Simulation summary

- bare Mo(110), surface Mo atom (bonded to 10 Mo, and to N, C and Co of the adsorbate; 0.2 Å above the adsorbate-free surface's top heavy atom; one of 2 alike) beside intact adsorbed Co(CO)3(NO), coverage 0.89 per nm²: r²SCAN ΔSCF on r²SCAN+rVV10 geometries (remark: its lab check passed, but had no case like this) Mo 3d5/2 binding energy (referenced to the Fermi level, calibrated to one measured line) 228.00 eV, Mo 3d5/2 binding energy shift relative to the substrate peak 0.10 eV, Mo 3d5/2 core-level shift excluding final-state screening, relative to the same line of the substrate 0.25 eV, final-state component of the Mo 3d5/2 CLS (referenced to the substrate line) -0.15 eV
- hydroxylated MgO(111) substrate with 13.1 × 10¹⁴ bridging OH groups/cm², Mo atom (bonded to 2 O and 2 Cl, and to O of the surface) of intact adsorbed MoO2Cl2, adsorbate coverage of 1.09 per nm²: PBEsol ΔSCF on r²SCAN+rVV10 geometries (remark: its lab check passed, but had no case like this; its calibration, in a metal, may not carry over; a bond of the surface opens; less sure, as electrons probably drifted into a level that the hole pulls down; functionals disagree widely; less sure for a transition metal in a compound) Mo 3d5/2 BE (vs. E$_{vac}$ of the adsorbate-free surface, one-point calibration to experiment) 234.65 eV
- bare CoSi2(111), ending in a Si-Co-Si trilayer, Mo atom (bonded to O and 4 Cl, and to Si and Co of the surface) of intact adsorbed MoOCl4, coverage 0.91 per nm²: PBEsol ΔSCF on r²SCAN+rVV10 geometries (remark: its lab check passed, but had no case like this; partly dissociated, with a bond stretched by over 18%; its calibration, in a metal, may not carry over; at best metastable, as a reacted form is lower; about the mean of a spin-split line; less sure for a transition metal in a compound) Mo 3d5/2 binding energy (referenced to the Fermi level, calibrated to one measured line) 228.40 eV
- clean Ni(111) surface, Mo atom (in ClMoO2; bonded to 2 O and Cl, and to Ni of the surface) of reacted MoO2Cl2 (split into ClMoO2 (on Ni) and Cl (on Ni)), adsorbate coverage of 1.20 per nm²: r²SCAN ΔSCF on r²SCAN+rVV10 geometries (remark: its lab check passed, but had no case like this; its calibration, in a metal, may not carry over; other products may be lower; less sure for a transition metal in a compound) Mo 3d5/2 binding energy (referenced to the Fermi level, calibrated to one measured line) 229.42 eV